First-principles data

* surface reaction HCOOH_ads → COOH_ads + H_ads on Mo(321) with 5.4 × 10¹⁴ cm⁻² of preadsorbed I, supercell area of 1.11 nm²: optB88-vdW//rev-vdW-DF2 (remark: the same calculation in rev-vdW-DF2 missed its lab check on clean surfaces' barriers; the layer rearranges into a higher form than its reference, and a lower one may exist; any barrier to entering the layer is left out; no saddle, as the path falls straight to the products) peak energy of the proposed reaction pathway with respect to the gaseous reactant -0.22 eV